Simulation summary

Q: What does r²SCAN+rVV10 give for Pd2Si(11-21) (P-62m) on top of TmMg(110) (Pm-3m)?
A: The work of separation is 3.00 J/m2, the minimum interfacial distance is 2.60 Å and the contact potential is 1.25 eV.